compound & case & theory & remark & log10(equilibrium coverage) of the molecularly adsorbed species at 250 °C, as a fraction of sites and with reactions neglected \\
\hline
amorphous SiO2 with 4.1 OH per nm² & Hf(NO3)4 adsorbed on a full inhibitor layer of acetic acid (bound by AcOH + OH* → C2H3O2* + H2O; 3.4 per nm²), less one molecule per cell,, 1.45 nm² cell, gas at 10 Pa & transition-state theory on optB88-vdW//r2SCAN+rVV10 & not checked against measurements; one patch of a glass that a learned potential made; the slab has a lower form; with estimated vibrations & -1.6 \\